{"compound": "V_As + Cl near the Al2O3/In0.5Ga0.5As(001) interface with cation termination", "system": "2.0 Å into In0.5Ga0.5As from interface 1 (cation-terminated top (001) face of In0.5Ga0.5As, in contact with Al2O3)", "method": "HISS", "remark": "one site in one model; the same calculation in HSE06 missed its lab check", "transition level above valence band of In0.5Ga0.5As (+2/0) [eV]": 0.81}